Formula  Symmetry  Case  Method  Strain component in the direction normal to (112̄0) [%]
MgZn3O4  P3m1  -1% biaxial strain in the (11-20) plane  GGA-PBEsol  1.128
AgCuAl₂  R3m  under biaxial strain of +1% in the (112̄0) plane  GGA-PBE  -0.854
Ti2Al3C4  P63/mmc  +1% biaxial strain in the (11-20) plane  GGA-PBE  -0.536
ordered Ga₀.₂₅Al₀.₇₅As  P3̄m1  under biaxial strain of -2.4% in the (112̄0) plane  GGA-PBEsol  2.660